Computed values

An O atom (bonded to 1 In and 3 Zn; 3.32 Å from the defect) at an O vacancy (charge 0; the missing O was bonded to 2 In and 1 Zn; nearest metals In at 1.7 Å, In at 2.2 Å, Zn at 2.4 Å, In at 3.0 Å and In at 3.1 Å) in amorphous oxide with a metal composition of In:Ga:Zn = 2:1:3 was studied in HSE06 on r²SCAN geometries (remark: such values missed their lab check; a learned potential made the glass), where its ¹⁷O quadrupole coupling constant (C_Q) equals -1.82 MHz. The vacancy-fluorine pair (Va_Ga–F_O) in beta-gallium(III) oxide [No. 12] (on the Ga site with 4 O neighbours at a mean 1.84 Å and the O site with 3 Ga neighbours at a mean 1.91 Å, net spin 1 μB at charge -1 and 0 μB at charge -2, in a metastable form at charge -2) was studied in DD-r²SCAN (remark: such barriers missed their lab check, and real ones can be far lower), where its height of the crossing point above the initial-state minimum in the configuration coordinate diagram, electron capture at q = -1 equals 0.23 eV and its non-radiative electron-capture barrier by Marcus theory, starting from charge state -1 equals 0.22 eV. An unsupported (111) film with a thickness of 1.19 nm, made of Ag (silver) [No. 225] (5 atomic layers, with 6.9 F atoms/nm² adsorbed in an ordered layer on the top face, 300 K, current along [10-1]) was studied in RPBE on rescaled r²SCAN geometries (remark: not checked against measurements), where its ballistic-limit G/W (chemical potential shift Δμ = -0.2 eV) equals 9.76 G₀/nm, its ballistic-limit G/W (chemical potential shift Δμ = -0.1 eV) equals 9.75 G₀/nm, its ballistic-limit G/W (chemical potential shift Δμ = +0.1 eV) equals 10.1 G₀/nm and its ballistic-limit G/W (chemical potential shift Δμ = +0.2 eV) equals 9.74 G₀/nm. Within transition-state theory on r²SCAN+rVV10, the reaction Si-O + HBr → Si-Br + H-O of one molecule with one Si-O bond in H-containing amorphous SiOCN (11 at.% H, simulated as Si40O40N18C10H14) (at one 1.62 Å bond picked as typical, with the attacked Si bonded to 3 O and 1 N, and the leaving O to 2 Si at an angle of 120° to the bond) (remark: not checked against measurements; the glass is a bond-switching model; the highest of 2 saddles; the attacked bond doesn't fully break; the search may have missed a lower form; no tunnelling or back reaction) is found to have a base-10 logarithm of the ZPE-inclusive rate prefactor in s⁻¹ at 900 °C of 12.2. A Ga atom (bonded to 4 O at 1.82 to 1.92 Å) (the lower in coupling of 2 such) in amorphous In-Ga oxide (In:Ga = 1:2) (defect-free, quenched sample 6) was studied in HSE06 on r²SCAN geometries (remark: such values missed their lab check; a learned potential made the glass), where its C_Q(⁷¹Ga) equals 10.5 MHz. Within r2SCAN meta-GGA, an O atom (bonded to 2 Ga and 1 Zn; 3.67 Å from the defect) at an O vacancy (charge +2; the missing O was bonded to 2 Ga and 1 Zn; nearest metals Zn at 2.1 Å, Ga at 2.4 Å, Ga at 2.6 Å, Ga at 2.9 Å and Ga at 3.2 Å) in amorphous gallium-zinc oxide (5:1 Ga:Zn) (remark: such values missed their lab check; a learned potential made the glass) is found to have a ¹⁷O quadrupole coupling constant (C_Q) of -4.43 MHz and a η_Q of 0.78. An In atom (bonded to 4 O; to 6 O without the defect; 2.21 Å from the defect) at an O vacancy (charge 0; the missing O was bonded to 2 In, 1 Ga and 1 Zn; nearest metals Ga at 1.4 Å, In at 2.0 Å, In at 2.2 Å, Zn at 2.6 Å and Ga at 3.2 Å) in amorphous oxide with a metal composition of In:Ga:Zn = 3:1:1 was studied in LAK on r²SCAN geometries (remark: such values missed their lab check, which had only other elements; a learned potential made the glass; it may ionize in a larger cell; the sign means little, as η is near 1), where its QCC C_Q for In-115 equals 276 MHz. Within r2SCAN meta-GGA, Si3Ge (P-4m2) doped with tellurium to 1.9×10²⁰ cm⁻³ (0.521% of the silicon sites) (ordered alloy, periodic array of neutral dopants, site beside 2 Si and 2 Ge, at the undoped r2SCAN lattice, site symmetry mm2) (remark: the same calculation in HSE06 missed its lab check; another form is close in energy, and other methods may prefer it) is found to have a SOC-induced change in the optical effective mass (undoped host, rigid-band approximation, same electron concentration) of 0.0 %. Carbon on the oxygen site (C_O) in periclase (magnesium oxide) (net spin 1 μB at charge +3 and 2 μB at charge +2, in a metastable form at charge +2) was studied in HSE06 hybrid DFT (remark: it has rearranged away from the named sites; one charge is never the lowest (negative U); a lower electronic state was found; such energies were too low in their lab check), where its vertical emission energy for recombination of a conduction band electron with the defect in charge state +3 equals 0.97 eV, its optical ionization energy (vertical) for electron detrapping from charge +2 equals 4.06 eV, its vertical emission energy for radiative capture of a hole by the defect in charge state +2 equals 2.48 eV and its vertical hole photoionization energy of the defect in charge state +3 equals 5.57 eV. The etch step *Ga + *SbH2 + HBr(g) → *Ga-Br + SbH3(g) (HBr turning SbH2 into SbH3; once the site has reacted with 2 HBr) on (110) face of GaSb with no preadsorbed species (1.58 nm² cell) was studied in r²SCAN+rVV10, where its interatomic distance between the newly bonded Ga and Br atoms in the product equals 2.30 angstrom. The band of the Si-N stretch of N bonded to two C and Si (mixed with the N-C stretch of CH3 bonded to N; N-C stretch of CH2 bonded to C and N; one mode per cell) at the reacting site after the step Si-H* + Hf(NEtMe)4 → Si-NEtMe* + HfH(NEtMe)3 on 2×1-reconstructed (100) face of silicon with one hydrogen atom chemisorbed on every dimer atom (1.2 nm² cell) was studied in rev-vdW-DF2 (remark: the product may have lower forms), where its harm. freq. equals 666 cm⁻¹. The vacancy-tin pair (Va_Si–Sn_Ge) in zinc-blende SiGe (an ordered alloy, charge 0, spin 1, about C3v symmetry, nucleus: Ge with 3 Si at 2.40 to 2.45 Å, with the most spin, mean of 3 alike) was studied in HSE06 hybrid DFT (remark: the ground state is unsure; probably depends on the cell's size; the isotropic part lacks core polarization), where its ⁷³Ge hyperfine principal value A_1 (ordered by increasing magnitude) equals -45.7 MHz, its ⁷³Ge A-tensor principal component (second largest in magnitude) equals -45.7 MHz and its ⁷³Ge A-tensor eigenvalue of largest magnitude equals -65.6 MHz. Within a mean-field microkinetic model on optB88-vdW//rev-vdW-DF2 (worse than guessing on published processes), thermal-mode ALD W on W(110) (precursor: WOF4, co-reactant: SiH4) (doses: 10 Pa for 2 s then 100 Pa for 10 s, with 5 s purges) (remark: this model missed its lab check; some by-products' volatility is assumed; saturation is unsure, as dense layers rebuild the surface; self-limited growth) is found to have a net number of W atoms deposited per unit area per cycle at 300 °C of 9.1 atoms/nm² and a net number of W atoms deposited per unit area per cycle at 400 °C of 8.9 atoms/nm². Hf segregated at the Σ3 (112)[1-10] symmetric tilt grain boundary in fcc Cu (substituting for Cu on the boundary plane, one solute atom per 0.63 nm²) was studied in r2SCAN meta-GGA (remark: this method missed its lab check), where its segregation energy relative to a substitutional site in bulk Cu (negative = favorable segregation) equals -0.21 eV. Within r2SCAN meta-GGA, decohesion between adjacent (10-10) planes in ZrB2 (zirconium diboride) [No. 191] (AlB2-type structure, cut between atomic planes 0.91 Å apart, with B outermost on one side and Zr on the other) (remark: r2SCAN probably overstates the clean faces' magnetism) is found to have a tensile stress across the cleavage plane when rigidly opened by 1.4 Å of 28.4 GPa, a tensile stress across the cleavage plane when rigidly opened by 1.9 Å of 18.5 GPa, a tensile stress across the cleavage plane when rigidly opened by 2.6 Å of 11.0 GPa and a tensile stress across the cleavage plane when rigidly opened by 3.6 Å of 4.38 GPa. Within harmonic transition-state theory on optB88-vdW//rev-vdW-DF2, the reaction Hf(Cp)* → Hf* + (Cp)* on Si-terminated HfSi(210) (axes b < c < a) (remark: the same calculation in rev-vdW-DF2 missed its lab check on barriers; a much lower path may exist) is found to have a 200 °C forward rate constant, log10(k/s⁻¹) of -7.7, a 300 °C forward rate constant, log10(k/s⁻¹) of -4.1, a 400 °C forward rate constant, log10(k/s⁻¹) of -1.5 and a base-10 logarithm of the per-site reverse rate constant in s⁻¹ at 300 °C and unit coverages of 8.9.